Computed values

PBEsol gives polar o-Hf0.5Zr0.5O2 with 6.25% of the cations replaced by Ba and 3.12% of the O sites left vacant as compensation ((111) film, +2% biaxial strain, Hf15Zr15Ba2O62 SQS cell, single domain, axis 1 = long axis, axis 3 ∥ P (fluorite reference)) (remark: not checked against measurements; the polar phase is strongly distorted; functionals disagree widely) a piezoelectric constant e33 of -2.01 C/m².
r²SCAN+rVV10 predicts that wurtzite-structure GaN with 33.3% of its cation sites occupied by Sc (fully relaxed, single Ga32Sc16N48 SQS, single domain) (remark: not checked against measurements) has a piezoelectric constant e33 of 1.75 C/m², a piezoelectric constant e31 of -0.56 C/m², a piezoelectric constant e15 of -0.26 C/m² and a piezoelectric constant e31,f of a clamped film of -1.50 C/m².
r²SCAN gives polar orthorhombic (Pca21) Hf0.5Zr0.5O2 with Gd on 12.5% of the cation sites and compensating vacancies on 3.12% of the O sites ((001) film at 0% biaxial strain, one quasi-random Hf14Zr14Gd4O62 cell, single domain, axis 1 the long one and 3 along the polarization as counted from fluorite) (remark: not checked against measurements) a piezoelectric constant e33 of -0.71 C/m², a piezoelectric constant e31 of -0.48 C/m², a piezoelectric constant e32 of -1.13 C/m², a piezoelectric constant e15 of 0.11 C/m² and a piezoelectric constant e24 of 0.66 C/m².
r²SCAN gives polar o-Hf0.5Zr0.5O2 with 3.12% of the cations replaced by Sr and 1.56% of the O sites left vacant as compensation ((001) film, +1% biaxial strain, Zr16Hf15SrO63 SQS cell, single domain, axis 1 = long axis, axis 3 ∥ P (fluorite reference)) (remark: not checked against measurements) a piezoelectric constant e33 of -1.66 C/m², a piezoelectric constant e31 of -2.41 C/m², a piezoelectric constant e32 of -1.86 C/m², a piezoelectric constant e15 of -0.46 C/m² and a piezoelectric constant e24 of 0.50 C/m².
LDA predicts that polar o-HfO2 with 3.12% of the cations replaced by Sr and 1.56% of the O sites left vacant as compensation ((111) film, +1% biaxial strain, Hf31SrO63 SQS cell, single domain, axis 1 = long axis, axis 3 ∥ P (fluorite reference)) (remark: not checked against measurements) has a piezoelectric constant e33 of -1.33 C/m², a piezoelectric constant e31 of -1.33 C/m², a piezoelectric constant e32 of -1.43 C/m², a piezoelectric constant e15 of -0.21 C/m² and a piezoelectric constant e24 of 0.63 C/m².
LDA predicts that wurtzite-structure AlN with 8.33% of its cation sites occupied by In ((0001)-oriented film at -1% biaxial strain, single Al44In4N48 special quasirandom structure, monodomain) (remark: not checked against measurements) has a piezoelectric constant e33 of 1.37 C/m², a piezoelectric constant e31 of -0.71 C/m², a piezoelectric constant e15 of -0.45 C/m² and a piezoelectric constant e31,f of a clamped film of -1.11 C/m².
r²SCAN+rVV10 gives wurtzite-structure AlN with 83.3% of its cation sites occupied by Ga (fully relaxed, single Ga40Al8N48 SQS, single domain) (remark: not checked against measurements) a piezoelectric constant e33 of 0.87 C/m², a piezoelectric constant e31 of -0.47 C/m², a piezoelectric constant e15 of -0.32 C/m² and a piezoelectric constant e31,f of a clamped film of -0.68 C/m².
LDA predicts that polar orthorhombic (Pca21) ZrO2 with Sc on 12.5% of the cation sites and Nb on 12.5% of the cation sites (stress-free, one quasi-random Zr24Sc4Nb4O64 cell, single domain, axis 1 the long one and 3 along the polarization as counted from fluorite) (remark: not checked against measurements) has a piezoelectric constant e33 of -1.75 C/m², a piezoelectric constant e31 of -1.57 C/m², a piezoelectric constant e32 of -1.82 C/m², a piezoelectric constant e15 of -0.27 C/m² and a piezoelectric constant e24 of 0.79 C/m².